Calculated properties

- tetragonal Ni8Si (#139): DFT (r2SCAN) V/N 10 Å^3/atom
- orthorhombic BaSr3Mg4Bi4S2 (#38): SevenNet-l3i5 (machine-learned potential) V/N 30 Å^3/atom
- tetragonal SrCu2O2 (#141), under biaxial strain of -1% in the (100) plane: rigid-ion Morse (force field) E_strained − E_unstrained 1.646 meV per atom, mean in-plane normal stress in the tension-positive convention -1.988 GPa
- orthorhombic FePt3Ni4 (#71): EAM (force field) lowest optical-branch frequency at the BZ center (negative for an imaginary mode) 87.66 cm⁻¹
- Zr2TiVS8 (P-3m1), at 1 GPa: HSE06+D3(BJ) maximum local spin moment 1.243 Bohr magnetons
- triclinic Rb2Al2Se3S (#1), 2 GPa: hybrid DFT (HSE06) V/N 29 Å^3/atom
- tetragonal MgTl2CdF6 (#123), 3 GPa: M06-HF computed lowest direct band-gap energy E_dir 11.68 eV
- tetragonal Rh8Au (#139), under biaxial strain of -2% in the (001) plane: MACE-MPA-0 (machine-learned potential) E_strained − E_unstrained 13.19 meV per atom, mean in-plane normal stress in the tension-positive convention -7.615 GPa
- tetragonal Mg2Pb2SnSe5 (#139), 4 GPa: DFT (r2SCAN) volume change -6.701 %
- tetragonal Ca2ScNbO6 (#123): DFT (r2SCAN) (remark: doubtful) electron band mass 0.45 m0
- V2MoSi2 (P4/mbm): DFT (r2SCAN) density of electronic states g(E) within roughly 0.2 eV on either side of the Fermi level 0.748 states/eV per atom, G_VRH 126.6 GPa, Young's modulus (Voigt–Reuss–Hill average) 317.2 GPa, elastic tensor component C11 403.6 GPa, elastic tensor component C12 164.1 GPa, elastic tensor component C13 129.0 GPa
- tetragonal Sr2IrPtSi2 (#115), shear strain of +5.4% between the [100] and [001] directions: DFT-PBEsol density of electronic states g(E) within roughly 0.2 eV on either side of the Fermi level 0.325 states/eV per atom, E_strained − E_unstrained 6.495 meV per atom, shear stress 1.729 GPa
- tetragonal ordered CdSe0.2Te0.8 (#82): GLLB-SC hole effective mass (harmonic mean over directions) 0.206 m0
- tetragonal Ca2Mo2NO5 (#123): DFT-PBEsol elastic tensor component C33 408.6 GPa, elastic tensor component C44 61.17 GPa, polycrystalline Poisson's ratio ν (Hill average) 0.317, longitudinal acoustic velocity (polycrystalline average) 7.973 km s⁻¹, transverse elastic wave velocity in the polycrystal 4.130 km s⁻¹, θ_D from the mean sound velocity 602.5 K
- trigonal Sn2PtS3Se3 (#156), under biaxial strain of +1.6% in the (0001) plane: HSE06+D3 a-axis lattice constant 3.746 Å, lattice parameter c 17.41 Å, density 6.008 g cm⁻³, average nearest-neighbour interatomic distance 2.564 Å, shortest Se–neighbor distance in the first coordination shell 2.492 Å, first-shell Se bond distance (max.) 2.679 Å
- hexagonal Ti3Ni2Ga3 (#189): optB88-vdW (remark: doubtful: it includes the strain energy of another functional's geometry) E_form -0.5 eV per atom